Calculated properties

crystal, symmetry, system, functional, result
rhombohedral Ga2Al3P3As2, No. 160, "(0001) biaxial strain, ε = +1%", PBEsol, softest optical mode frequency at q = 0 (negative if unstable) 49.67 cm-1
rhombohedral KZn2BO3Cl2, No. 155, "(0001) biaxial strain, ε = -0.75%", r2SCAN, softest optical mode frequency at q = 0 (negative if unstable) 41.04 cm-1
monoclinic CoNi3Pd2, No. 10, -, PBEsol, softest optical mode frequency at q = 0 (negative if unstable) 77.18 cm-1
tetragonal RuNi2Ge3, No. 123, -, MACE-MPA-0 (machine-learned potential), softest optical mode frequency at q = 0 (negative if unstable) 36.42 cm-1
rhombohedral V2GaC, No. 160, -, HSE06, softest optical mode frequency at q = 0 (negative if unstable) 128.1 cm-1
tetragonal VCu, No. 129, at p = 16 GPa, CHGNet 0.3.0 (machine-learned potential), softest optical mode frequency at q = 0 (negative if unstable) 160.7 cm-1
tetragonal ScCuS2, No. 113, -, PBEsol, softest optical mode frequency at q = 0 (negative if unstable) 89.23 cm-1
PbO2, I41/amd, "+3% biaxial strain in the (100) plane, other dimensions held", r2SCAN, softest optical mode frequency at q = 0 (negative if unstable) 81.76 cm-1
orthorhombic Li3Sc3Ag3Al2Ga, No. 44, "(001) biaxial strain, ε = -1%", PBEsol, softest optical mode frequency at q = 0 (negative if unstable) 78.39 cm-1
cubic AgCuSb, No. 216, "(001) biaxial strain, ε = -1.5%", PET-OMAD-S (machine-learned potential), softest optical mode frequency at q = 0 (negative if unstable) 104.2 cm-1
trigonal Cs2Sn2PSb, No. 156, -, LDA, softest optical mode frequency at q = 0 (negative if unstable) 37.69 cm-1
orthorhombic Mn2OsSi, No. 47, "(100) biaxial strain, ε = +2.4%", MACE-MPA-0 (machine-learned potential), softest optical mode frequency at q = 0 (negative if unstable) 44.16 cm-1
chalcopyrite cadmium tin arsenide, No. 122, "uniaxial [110] strain of +3%, laterally clamped", PBEsol, softest optical mode frequency at q = 0 (negative if unstable) 43.12 cm-1
rhombohedral Ca3Sb2S4Te2, No. 166, "(0001) biaxial strain, ε = +0.75%", MACE-MPA-0+D3(BJ) (machine-learned potential), softest optical mode frequency at q = 0 (negative if unstable) 30.40 cm-1
La2Ru2GeSi, P4mm, -, PBEsol, "softest optical mode frequency at q = 0 (negative if unstable) 97.24 cm-1; ρ_ab (phonon-limited, 300 K) 58.68 micro-ohm cm; ρ_ph(300 K) along c 39.17 micro-ohm cm; λ_e-ph 0.477; 300 K electron mean free path 3.211 nm"
tetragonal Sr2Fe2OS2Br2, No. 139, -, r2SCAN, softest optical mode frequency at q = 0 (negative if unstable) 36.01 cm-1
trigonal CuAsS, No. 164, "(10-10) biaxial strain, ε = -1.6%", PBEsol, softest optical mode frequency at q = 0 (negative if unstable) 49.23 cm-1
Te2As2S, R-3m, -, PET-OMat-S+D3(BJ) (machine-learned potential), softest optical mode frequency at q = 0 (negative if unstable) 50.54 cm-1
cubic Sn7C, No. 215, "+3% shear, axes [001] and [110]", PET-MAD-S 1.6 (machine-learned potential), softest optical mode frequency at q = 0 (negative if unstable) 49.98 cm-1
tetragonal SrRuIrAs2, No. 119, -, PBEsol, "softest optical mode frequency at q = 0 (negative if unstable) 91.29 cm-1; ρ_ab (phonon-limited, 300 K) 53.83 micro-ohm cm; ρ_ph(300 K) along c 58.75 micro-ohm cm; λ_e-ph 0.598; 300 K electron mean free path 4.005 nm"
cubic LuCo4Au, No. 216, -, HSE06, softest optical mode frequency at q = 0 (negative if unstable) -152.9 cm-1
InGaBP3, P3m1, -2% uniaxial strain along [0001], PBEsol, "softest optical mode frequency at q = 0 (negative if unstable) 52.16 cm-1; mean κ_lat (T = 300 K) 7.010 W/m·K; lattice thermal conductivity perpendicular to the c axis at 300 K 7.350 W/m·K; lattice thermal conductivity parallel to c (300 K) 6.330 W/m·K; mean phonon thermal conductivity κ_ph at 300 K, excluding phonon-isotope scattering 7.069 W/m·K"
rhombohedral Ca2Rh3As, No. 166, "(0001) biaxial strain, ε = +0.5%", r2SCAN, softest optical mode frequency at q = 0 (negative if unstable) 90.32 cm-1
monoclinic Ti2Cu3, No. 12, with the lattice vectors of Ti2Pd3, MACE-MPA-0 (machine-learned potential), softest optical mode frequency at q = 0 (negative if unstable) 91.03 cm-1
monoclinic TiSn2Se6, No. 12, with the lattice vectors of ZrSn2Se6, rVV10, softest optical mode frequency at q = 0 (negative if unstable) -100.7 cm-1
orthorhombic gallium tantalate, No. 65, -, PET-OMat-S (machine-learned potential), "softest optical mode frequency at q = 0 (negative if unstable) 76.44 cm-1; mean κ_lat (T = 300 K) 10.81 W/m·K; mean phonon thermal conductivity κ_ph at 300 K, excluding phonon-isotope scattering 10.84 W/m·K"
monoclinic TlCdFBr2, No. 11, -, r²SCAN+rVV10, softest optical mode frequency at q = 0 (negative if unstable) 36.06 cm-1
tetragonal In4GaAs4Sb, No. 119, "biaxially strained by +1.5% in the (001) plane, cell otherwise fixed", PBEsol, softest optical mode frequency at q = 0 (negative if unstable) 36.10 cm-1
tetragonal ruthenium tetroxide, No. 121, -, PET-MAD-S 1.6+D3(BJ) (machine-learned potential), softest optical mode frequency at q = 0 (negative if unstable) 84.78 cm-1
monoclinic Ag3Cd2BiO6, No. 12, "(010) biaxial strain, ε = -2%", MACE-MPA-0 (machine-learned potential), softest optical mode frequency at q = 0 (negative if unstable) 29.95 cm-1
tetragonal ZrPt2Cu, No. 139, -, SevenNet-0 (machine-learned potential), softest optical mode frequency at q = 0 (negative if unstable) 85.55 cm-1
TiWInC, P-6m2, -, PBEsol, "softest optical mode frequency at q = 0 (negative if unstable) 59.42 cm-1; ρ_ab (phonon-limited, 300 K) 33.98 micro-ohm cm; ρ_ph(300 K) along c 54.88 micro-ohm cm; λ_e-ph 0.382; 300 K electron mean free path 4.470 nm"